DFT results

the Mo-Fe-Cu compound MoFe4Cu [F-43m] was studied in r2SCAN meta-GGA, where its mean Bader basin volume (Mo) equals 15.3 Å³, its mean Bader basin volume (Fe) equals 11.4 Å³ and its mean Bader basin volume (Cu) equals 12.5 Å³.